Computed values

Si₅O₇Cl₆ (C2, monoclinic) | r2SCAN meta-GGA | formation energy: -2.35 eV per atom
Pt₅C₂O₂Cl₁₀ (P1, triclinic) | r2SCAN+D4 | density: 5.22 g/cm³
CuCr₂TeS₂Cl (P4₁, tetragonal) | r2SCAN meta-GGA | net magnetic moment: 0.86 μB per atom
LiCo2FeS4 (C2) | r2SCAN meta-GGA | net magnetic moment: 0.00 μB per atom
BaHo₂NiO₅ (Immm, orthorhombic) | HSE06 hybrid DFT (remark: 4f moments left out) | net magnetic moment: 0.00 μB per atom
Ba₃Lu₂Au₂O₅ (I4/mmm, tetragonal) | HSE06+D3 | computed least direct gap: 2.72 eV | density: 8.80 g/cm³ | energy above competing phases: 59 meV/atom
LaGd₂FeC (Pnma, orthorhombic) | DFT (PBE) | volume: 22.3 Å³ per atom
Na₂MnFeO₄ (P2/c, monoclinic) | r2SCAN meta-GGA | formation energy: -1.89 eV per atom
Pr₂AuSb₄ (P4̄m2, tetragonal) | DFT (PBEsol) | volume: 27.4 Å³ per atom
LiSmSe₂ (R3̄m, rhombohedral) | r2SCAN+rVV10 (remark: 4f moments left out) | net magnetic moment: 0.00 μB per atom
MnPt₂Cu (P4/mmm, tetragonal) | r2SCAN meta-GGA | net magnetic moment: 0.00 μB per atom
LiSr2IrO6 (I4/m) | DFT (PBE) | net magnetic moment: 0.00 μB per atom